Simulation summary

| crystal | space group | case | method | remark | result |
|---|---|---|---|---|---|
| GaAl2BAs4 | R3m | Ge dopant on a Ga site (GeGa), 1 in 4 | GGA-PBEsol | doubtful | substitution energy 1.18 eV |
| ordered In1.5Al1.5N2P | P1 | Ge dopant on a P site (GeP) (next to 4 Al), 1 in 4 | HISS | doubtful | total magnetization of the cell 0.333 μ_B; highest spin moment of any atom 0.124 μ_B |
| NaNiO2 | Pmmn | (010) surface, 6.8 Å film | r2SCAN+rVV10 | - | magnetic moment 0.25 μ_B/atom |
| TiRh4Al3 | P4/mmm | neutral Al vacancy (site 2 of 3), 32-atom cell, from the pure elements | SOGGA | doubtful: it includes the strain energy of another functional's geometry | energy of formation 2.75 eV |
| AgAlGeS4 | I-4 | - | r2SCAN meta-GGA | - | unit-cell parameter a 5.740 Å; lattice parameter c 9.653 Å |
| Zr-Ni-Ag compound Zr2Ni2Ag | P4/mbm | Cu dopant on a Ni site (CuNi), 1 in 12 | r2SCAN-L | - | density of states within about 0.4 eV of the Fermi energy 0.768 states/eV per atom |
| ordered BeZnS0.5Te1.5 | P-4m2 | In dopant on a Be site (InBe), 1 in 8 | GGA-PBEsol | - | computed max. energy gap near E_F 0.515 eV; computed energy gap between occupied and unoccupied states 0.000 eV |
| La2PdGe2 (lanthanum palladium germanide) | C2/m | - | rev-vdW-DF2 | doubtful: it includes the strain energy of another functional's geometry | formation energy -0.88 eV/atom |